Computed values

- PH3 adsorbed on hydroxylated bixbyite Y2O3(111), with 3.1 bridging OH per nm², coverage 0.52 per nm², intact: r2SCAN+rVV10 surface preparation energy (distortion to the adsorption geometry) 0.02 eV, adsorbate preparation energy 0.01 eV, interaction term of the adsorption energy, with adsorbate and surface in their deformed geometries -0.51 eV, change in nonlocal dispersion energy on adsorption -0.17 eV, ΔZPE_ads 0.05 eV, highest harmonic wavenumber of the adsorbate 2433 cm-1
- SiH2Cl2 adsorbed on bare NiAl(110), coverage 1.08 per nm², intact: r2SCAN+rVV10 (remark: partly dissociated, with a bond stretched by over 18%) surface preparation energy (distortion to the adsorption geometry) 0.51 eV, adsorbate preparation energy 2.18 eV, interaction term of the adsorption energy, with adsorbate and surface in their deformed geometries -4.00 eV, change in nonlocal dispersion energy on adsorption -0.36 eV, ΔZPE_ads -0.06 eV, highest harmonic wavenumber of the adsorbate 1766 cm-1
- HfCp(NMe2)3 adsorbed on bare AlN(10-10), intact molecule, surface coverage 0.59 nm^-2: r2SCAN+rVV10 (remark: partly dissociated, with a bond stretched by over 18%; at best metastable, as a reacted form is lower in r2SCAN+rVV10) surface preparation energy (distortion to the adsorption geometry) 1.99 eV, adsorbate preparation energy 6.09 eV, interaction term of the adsorption energy, with adsorbate and surface in their deformed geometries -12.30 eV, change in nonlocal dispersion energy on adsorption -1.08 eV
- EtSH adsorbed on dried amorphous SiO2, with strained, exposed Si and 1.4 free OH per nm², intact molecule, surface coverage 0.69 nm^-2: r2SCAN+rVV10 (remark: one small patch, and a learned potential made the glass; the surface is metastable, as it has a lower form; at best metastable, as a reacted form is lower in r2SCAN+rVV10) surface preparation energy (distortion to the adsorption geometry) 0.78 eV, adsorbate preparation energy 0.03 eV, interaction term of the adsorption energy, with adsorbate and surface in their deformed geometries -1.83 eV, change in nonlocal dispersion energy on adsorption -0.28 eV
- GeCl₄ adsorbed on Ru(0001) precovered with 1 ML H in fcc hollows, intact molecule, surface coverage 0.99 nm^-2: r2SCAN+rVV10 surface preparation energy (distortion to the adsorption geometry) 0.00 eV, adsorbate preparation energy 0.00 eV, interaction term of the adsorption energy, with adsorbate and surface in their deformed geometries -0.46 eV, change in nonlocal dispersion energy on adsorption -0.37 eV, ΔZPE_ads 0.01 eV, highest harmonic wavenumber of the adsorbate 451 cm-1
- NH₃ adsorbed at the bare (100) facet of NiO, intact molecule, surface coverage 0.73 nm^-2: r2SCAN+rVV10 (remark: no Hubbard U) surface preparation energy (distortion to the adsorption geometry) 0.09 eV, adsorbate preparation energy 0.01 eV, interaction term of the adsorption energy, with adsorbate and surface in their deformed geometries -1.14 eV, change in nonlocal dispersion energy on adsorption -0.15 eV, ΔZPE_ads 0.10 eV, highest harmonic wavenumber of the adsorbate 3576 cm-1
- Co(MeCp)2 adsorbed on hydroxylated α-Al2O3(0001), with 15.3 bridging OH per nm², intact molecule, surface coverage 0.73 nm^-2: r2SCAN+rVV10 surface preparation energy (distortion to the adsorption geometry) 0.02 eV, adsorbate preparation energy 0.02 eV, interaction term of the adsorption energy, with adsorbate and surface in their deformed geometries -0.85 eV, change in nonlocal dispersion energy on adsorption -0.49 eV
- H₂O on bare h-La₂O₃(0001), intact molecule, surface coverage 0.83 nm^-2: r2SCAN+rVV10 surface preparation energy (distortion to the adsorption geometry) 0.08 eV, adsorbate preparation energy 0.04 eV, interaction term of the adsorption energy, with adsorbate and surface in their deformed geometries -0.82 eV, change in nonlocal dispersion energy on adsorption -0.10 eV, ΔZPE_ads 0.08 eV, highest harmonic wavenumber of the adsorbate 3850 cm-1
- SiCl4 adsorbed on hydroxylated monoclinic HfO2(-111), with 2.3 terminal OH and 2.3 bridging OH per nm², coverage 0.76 per nm², intact: r2SCAN+rVV10 (remark: at best metastable, as a reacted form is lower in r2SCAN+rVV10) surface preparation energy (distortion to the adsorption geometry) 1.40 eV, adsorbate preparation energy 2.93 eV, interaction term of the adsorption energy, with adsorbate and surface in their deformed geometries -5.65 eV, change in nonlocal dispersion energy on adsorption -0.48 eV, ΔZPE_ads 0.03 eV, highest harmonic wavenumber of the adsorbate 745 cm-1
- HfCl₄/hydroxylated wz-ZnO(0001) with a bridging OH coverage of 5.6 nm⁻², intact molecule, surface coverage 0.92 nm^-2: r2SCAN+rVV10 (remark: the slab has an unscreened polarization field; a bond of the surface opens) surface preparation energy (distortion to the adsorption geometry) 3.23 eV, adsorbate preparation energy 2.44 eV, interaction term of the adsorption energy, with adsorbate and surface in their deformed geometries -9.49 eV, change in nonlocal dispersion energy on adsorption -0.54 eV, ΔZPE_ads 0.02 eV, highest harmonic wavenumber of the adsorbate 386 cm-1
- CN/Cu(111), clean surface, intact molecule, surface coverage 1.14 nm^-2: r2SCAN+rVV10 surface preparation energy (distortion to the adsorption geometry) 0.04 eV, adsorbate preparation energy 0.01 eV, interaction term of the adsorption energy, with adsorbate and surface in their deformed geometries -4.03 eV, change in nonlocal dispersion energy on adsorption -0.15 eV, ΔZPE_ads 0.04 eV, highest harmonic wavenumber of the adsorbate 2049 cm-1
- Mo(NtBu)2(NMe2)2 adsorbed on Si0.5Ge0.5(100)-(2×1), with one H on each dimer atom, coverage 0.41 per nm², intact: r2SCAN+rVV10 (remark: one random arrangement of the alloy) surface preparation energy (distortion to the adsorption geometry) 0.01 eV, adsorbate preparation energy 0.03 eV, interaction term of the adsorption energy, with adsorbate and surface in their deformed geometries -0.75 eV, change in nonlocal dispersion energy on adsorption -0.58 eV
- SiMe3(NMe2) adsorbed on bare α-MoO3(010), intact molecule, surface coverage 0.77 nm^-2: r2SCAN+rVV10 (remark: the gap nearly closes, so it's sensitive to the cell and method; at best metastable, as a reacted form is lower in r2SCAN+rVV10) surface preparation energy (distortion to the adsorption geometry) 0.06 eV, adsorbate preparation energy 0.11 eV, interaction term of the adsorption energy, with adsorbate and surface in their deformed geometries -0.91 eV, change in nonlocal dispersion energy on adsorption -0.38 eV
- SiCl₄ on clean anatase TiO₂(101), intact molecule, surface coverage 0.86 nm^-2: r2SCAN+rVV10 (remark: at best metastable, as a reacted form is lower in r2SCAN+rVV10) surface preparation energy (distortion to the adsorption geometry) 0.02 eV, adsorbate preparation energy 0.02 eV, interaction term of the adsorption energy, with adsorbate and surface in their deformed geometries -0.70 eV, change in nonlocal dispersion energy on adsorption -0.38 eV, ΔZPE_ads 0.02 eV, highest harmonic wavenumber of the adsorbate 630 cm-1
- InCp adsorbed on amorphous InGaZnO4 with 6.9 OH per nm², intact molecule, surface coverage 0.86 nm^-2: r2SCAN+rVV10 (remark: partly dissociated, with a bond stretched by over 18%; one small patch, and a learned potential made the glass; the surface is metastable, as it has a lower form) surface preparation energy (distortion to the adsorption geometry) 1.52 eV, adsorbate preparation energy 1.44 eV, interaction term of the adsorption energy, with adsorbate and surface in their deformed geometries -3.99 eV, change in nonlocal dispersion energy on adsorption -0.54 eV
- CoCp(CO)2 adsorbed on bare Co(0001), intact molecule, surface coverage 1.19 nm^-2: r2SCAN+rVV10 surface preparation energy (distortion to the adsorption geometry) 0.36 eV, adsorbate preparation energy 2.51 eV, interaction term of the adsorption energy, with adsorbate and surface in their deformed geometries -5.63 eV, change in nonlocal dispersion energy on adsorption -0.82 eV